First-principles data

r²SCAN predicts that an orthorhombic Ti4SiC2(112) slab (space group Cmcm) has a surface energy of 2.34 J/m2.